Simulation summary

Within r2SCAN+SOC, electrons in La4Ge3 (I-43d) (remark: The undoped crystal's own electrons and holes change the coefficient by 10 μV/K or more up to 10²⁰ per cm³ at 300 K, up to 10²⁰ at 600 K and up to 10²¹ at 900 K, and the second set's often at heavier doping and lower temperature too. Those values, of which some even have their sign reversed, hang on the overlap, and on giving electrons and holes the same relaxation time. r2SCAN can close a real gap. HSE06 gives these bands no gap) is found to have a S (300 K, doping 1e+18 cm⁻³) of -11 μV/K, a S (300 K, doping 1e+19 cm⁻³) of -43 μV/K, a S (300 K, doping 1e+20 cm⁻³) of -80 μV/K and a S (300 K, doping 1e+21 cm⁻³) of -78 μV/K.
Within r2SCAN+SOC, n-type carriers in cubic ScH3 (remark: The undoped crystal's own electrons and holes change the coefficient by 10 μV/K or more up to 10²¹ per cm³ at 300 K, up to 10²¹ at 600 K and up to 10²¹ at 900 K, and the second set's often at heavier doping and lower temperature too. Those values hang on the overlap, and on giving electrons and holes the same relaxation time. r2SCAN can close a real gap. HSE06 gives these bands no gap) is found to have a S (300 K, doping 1e+18 cm⁻³) of -7 μV/K, a S (300 K, doping 1e+19 cm⁻³) of -7 μV/K, a S (300 K, doping 1e+20 cm⁻³) of -8 μV/K and a S (300 K, doping 1e+21 cm⁻³) of -10 μV/K.
Within HSE06+SOC, p-type carriers in Mg3Nb6O11 (P-3m1) is found to have a S (300 K, doping 1e+18 cm⁻³) of 608 μV/K, a S (300 K, doping 1e+19 cm⁻³) of 412 μV/K, a S (300 K, doping 1e+20 cm⁻³) of 229 μV/K and a S (300 K, doping 1e+21 cm⁻³) of 99 μV/K.
P-type carriers in cubic YOF (F-43m) was studied in r2SCAN+SOC, where its S (300 K, doping 1e+18 cm⁻³) equals 874 μV/K, its S (300 K, doping 1e+19 cm⁻³) equals 676 μV/K, its S (300 K, doping 1e+20 cm⁻³) equals 478 μV/K and its S (300 K, doping 1e+21 cm⁻³) equals 286 μV/K.